Calculated properties

Crystal, Space group, Case, Method, Remark, Oxygen-17 hyperfine interaction tensor eigenvalue closest to zero [MHz], ¹⁷O HFC principal value Aii (second largest in magnitude) [MHz], ¹⁷O A-tensor eigenvalue of largest magnitude [MHz], Core-polarisation term of the isotropic ¹⁷O HFCC [MHz]
monoclinic ZrO2, P21/c, "Rh on Zr's site, charge -2, spin 1/2, about C1 symmetry, nucleus: O with 3 Zr at 2.08 to 2.15 Å, 2.85 Å from the atom with the most spin", hybrid DFT (HSE06), this charge is never the stable one, -2.20, -2.30, -5.22, 0.42